Task: estimate the SevenNet-l3i5 (machine-learned potential) result for trigonal Cu2SnSiO4 in P-3m1.
Answer: C44 27.17 GPa